First-principles data

formula  symmetry  theory  result
GdLu3S6  P21/m  r²SCAN+rVV10  ΔHf -2.36 eV per atom
HfNiSi₃  Cmmm, orthorhombic  r2SCAN  net spin moment 0.00 μB/atom